Calculated properties

| Crystal | Symmetry | Case | Functional | Remark | Result | experiment |
|---|---|---|---|---|---|---|
| SrCaFeGeO6 | F-43m | on the lattice of SrCaFeSnO6 | DFT (PBEsol) | - | reflectance R at λ = 589 nm 38.53 %; refractive index n (λ = 589 nm) 1.348; optical constant k at λ = 589 nm 1.805; refractive index n (λ = 193 nm) 2.065; optical constant k at λ = 193 nm 0.685 | - |
| Zr₂Co₂Li | No. 71 | ε_[010] = -2%, uniaxial | r2SCAN meta-GGA | - | reflectance R at λ = 589 nm 55.38 %; refractive index n (λ = 589 nm) 3.347; optical constant k at λ = 589 nm 3.333; refractive index n (λ = 193 nm) 0.848; optical constant k at λ = 193 nm 2.271 | - |
| TiNi4Al5 | P4/mmm | +2% biaxial strain in the (001) plane | TM | - | reflectance R at λ = 589 nm 48.67 %; refractive index n (λ = 589 nm) 2.480; optical constant k at λ = 589 nm 2.686; refractive index n (λ = 193 nm) 1.601; optical constant k at λ = 193 nm 2.335 | - |
| TaMoN | No. 129 | ε_[001] = +1%, uniaxial | DFT (PBEsol) | - | reflectance R at λ = 589 nm 46.67 %; refractive index n (λ = 589 nm) 3.465; optical constant k at λ = 589 nm 2.460; refractive index n (λ = 193 nm) 1.433; optical constant k at λ = 193 nm 2.318 | - |
| SrP₂PtO₆ | No. 166 | - | HSE06 hybrid DFT | - | reflectance R at λ = 589 nm 14.93 %; refractive index n (λ = 589 nm) 2.259; optical constant k at λ = 589 nm 0.000; refractive index n (λ = 193 nm) 2.307; optical constant k at λ = 193 nm 1.474 | - |
| In₂GaPAs₂ | No. 6 | - | DFT (PBEsol) | - | reflectance R at λ = 589 nm 41.17 %; refractive index n (λ = 589 nm) 4.015; optical constant k at λ = 589 nm 1.465; refractive index n (λ = 193 nm) 1.017; optical constant k at λ = 193 nm 2.443 | - |
| Zr₅VC₆ | No. 12 | - | r2SCAN meta-GGA | - | reflectance R at λ = 589 nm 45.44 %; refractive index n (λ = 193 nm) 1.923 | - |
| BaSb₄O₆ | No. 123 | - | r2SCAN meta-GGA | doubtful | reflectance R at λ = 589 nm 28.53 %; refractive index n (λ = 589 nm) 2.624; optical constant k at λ = 589 nm 1.246 | - |
| CdHg₂S₃ | No. 9 | - | DFT (PBEsol) | - | reflectance R at λ = 589 nm 27.54 %; refractive index n (λ = 589 nm) 3.048; optical constant k at λ = 589 nm 0.664; refractive index n (λ = 193 nm) 2.006; optical constant k at λ = 193 nm 1.405 | - |
| Hg₂ZnSeTe₂ | No. 156 | - | r2SCAN meta-GGA | - | reflectance R at λ = 589 nm 34.32 %; refractive index n (λ = 589 nm) 3.497; refractive index n (λ = 193 nm) 1.693; optical constant k at λ = 193 nm 2.119 | - |
| Ir4AgGa3 | P4/mmm | - | r2SCAN meta-GGA | - | reflectance R at λ = 589 nm 48.23 %; refractive index n (λ = 589 nm) 3.195; optical constant k at λ = 589 nm 2.663; refractive index n (λ = 193 nm) 2.298; optical constant k at λ = 193 nm 1.934 | - |
| LuInSc2Tl4Se8 | C2/m | - | DFT (PBEsol) | - | reflectance R at λ = 589 nm 38.96 %; refractive index n (λ = 589 nm) 4.220; optical constant k at λ = 589 nm 0.638; refractive index n (λ = 193 nm) 1.018; optical constant k at λ = 193 nm 2.010 | - |
| CaSnO3 | R-3 | +1.5% shear strain between [1-100] and [11-20] | HSE06+BSE | - | reflectance R at λ = 589 nm 11.44 %; refractive index n (λ = 589 nm) 2.022 | - |
| PdNi₂Au₂In | No. 156 | - | DFT (PBEsol) | doubtful: the cells may differ in a second way, such as a distortion that only some of them made, so their differences needn't come from the stated change | reflectance R at λ = 589 nm 58.01 %; refractive index n (λ = 589 nm) 2.669; optical constant k at λ = 589 nm 3.459; refractive index n (λ = 193 nm) 1.568; optical constant k at λ = 193 nm 1.680 | - |
| Pt₂NiAl₃ | No. 69 | - | r2SCAN meta-GGA | - | reflectance R at λ = 589 nm 63.38 %; refractive index n (λ = 589 nm) 2.667; optical constant k at λ = 589 nm 3.960; refractive index n (λ = 193 nm) 1.227; optical constant k at λ = 193 nm 1.914 | - |
| W₂C | No. 162 | +2% biaxial strain parallel to (112̄0) | mBEEF | - | reflectance R at λ = 589 nm 52.52 %; refractive index n (λ = 589 nm) 3.433; optical constant k at λ = 589 nm 3.044; refractive index n (λ = 193 nm) 2.239; optical constant k at λ = 193 nm 2.224 | - |
| MgHg₃S₂Se₂ | No. 160 | -1% biaxial strain parallel to (0001) | DFT (PBEsol) | - | reflectance R at λ = 589 nm 27.74 %; refractive index n (λ = 589 nm) 3.051; optical constant k at λ = 589 nm 0.691; refractive index n (λ = 193 nm) 2.107; optical constant k at λ = 193 nm 1.671 | - |
| Fe₄AlSi₃ | No. 123 | - | DFT (PBEsol) | - | reflectance R at λ = 589 nm 52.72 %; refractive index n (λ = 589 nm) 3.088; optical constant k at λ = 589 nm 3.068; refractive index n (λ = 193 nm) 3.167; optical constant k at λ = 193 nm 1.933 | - |
| NiAg₂Cu₃Sn₆ | No. 156 | - | DFT (PBEsol) | - | reflectance R at λ = 589 nm 75.26 %; refractive index n (λ = 589 nm) 2.233; optical constant k at λ = 589 nm 5.064; refractive index n (λ = 193 nm) 0.787; optical constant k at λ = 193 nm 1.977 | - |
| GeSi₅C₅Sn | No. 25 | - | r²SCAN+rVV10 | - | reflectance R at λ = 589 nm 18.11 %; refractive index n (λ = 589 nm) 2.434; optical constant k at λ = 589 nm 0.310; refractive index n (λ = 193 nm) 2.691; optical constant k at λ = 193 nm 2.312 | - |
| CrRh₂Pb | No. 139 | +2% biaxial strain parallel to (001) | DFT-LDA | - | reflectance R at λ = 589 nm 57.51 %; refractive index n (λ = 589 nm) 3.301; optical constant k at λ = 589 nm 3.546; refractive index n (λ = 193 nm) 1.588; optical constant k at λ = 193 nm 2.111 | - |
| RePd₆Au₂ | No. 12 | -0.5% biaxial strain parallel to (010) | DFT (PBEsol) | - | reflectance R at λ = 589 nm 69.64 %; refractive index n (λ = 589 nm) 2.820; optical constant k at λ = 589 nm 4.750; refractive index n (λ = 193 nm) 1.145; optical constant k at λ = 193 nm 1.656 | - |
| USb₂ | No. 129 | ε_[100] = +1.5%, uniaxial | r2SCAN meta-GGA | doubtful: the cells may be in different spin or electronic states, so their differences needn't come from the stated change | reflectance R at λ = 589 nm 51.91 %; refractive index n (λ = 589 nm) 3.289; optical constant k at λ = 589 nm 2.994; refractive index n (λ = 193 nm) 1.618; optical constant k at λ = 193 nm 2.709 | - |
| Pt₂Co₃Rh | No. 25 | - | r2SCAN meta-GGA | - | reflectance R at λ = 589 nm 68.47 %; refractive index n (λ = 589 nm) 2.688; optical constant k at λ = 589 nm 4.527; refractive index n (λ = 193 nm) 1.167; optical constant k at λ = 193 nm 1.699 | - |
| S | No. 166 | at 1.5 GPa | r²SCAN+D3(BJ) | - | reflectance R at λ = 589 nm 54.90 %; refractive index n (λ = 589 nm) 1.848; optical constant k at λ = 589 nm 2.878; refractive index n (λ = 193 nm) 2.163; optical constant k at λ = 193 nm 0.381 | S (amorphous) at ambient pressure: refractive index 1.998 (at 589 nm, 298 K) |
| Ti4AlC2N3 | R3m | - | DFT (PBEsol) | - | reflectance R at λ = 589 nm 28.19 %; refractive index n (λ = 589 nm) 2.760; optical constant k at λ = 589 nm 1.111; refractive index n (λ = 193 nm) 2.032; optical constant k at λ = 193 nm 1.999 | - |
| Cd₅S₂SeTe₂ | No. 107 | - | LAK | - | reflectance R at λ = 589 nm 25.94 %; refractive index n (λ = 589 nm) 3.054; optical constant k at λ = 589 nm 0.243; refractive index n (λ = 193 nm) 1.889; optical constant k at λ = 193 nm 1.694 | - |
| InTe-I | - | ε_[001] = +2.4%, uniaxial | DFT (PBEsol) | - | reflectance R at λ = 589 nm 53.53 %; refractive index n (λ = 589 nm) 5.268; optical constant k at λ = 589 nm 2.461; refractive index n (λ = 193 nm) 0.928; optical constant k at λ = 193 nm 2.101 | - |
| Ba₂MgSeO₆ | No. 225 | - | HSE06 hybrid DFT | - | reflectance R at λ = 589 nm 11.15 %; refractive index n (λ = 589 nm) 2.002; optical constant k at λ = 589 nm 0.000; refractive index n (λ = 193 nm) 2.022; optical constant k at λ = 193 nm 0.066 | - |
| In3Ga2P5 | P4/mmm | - | MS1 | - | reflectance R at λ = 589 nm 57.14 %; refractive index n (λ = 589 nm) 3.821; optical constant k at λ = 589 nm 3.524; refractive index n (λ = 193 nm) 0.754; optical constant k at λ = 193 nm 2.364 | - |
| NbCu | No. 123 | - | DFT (PBEsol) | - | reflectance R at λ = 589 nm 55.63 %; refractive index n (λ = 589 nm) 2.831; optical constant k at λ = 589 nm 3.293; refractive index n (λ = 193 nm) 1.553; optical constant k at λ = 193 nm 2.216 | - |
| Au₃InSb₂ | No. 63 | - | N12 | - | reflectance R at λ = 589 nm 78.49 %; refractive index n (λ = 589 nm) 1.747; optical constant k at λ = 589 nm 4.994; refractive index n (λ = 193 nm) 0.899; optical constant k at λ = 193 nm 1.850 | - |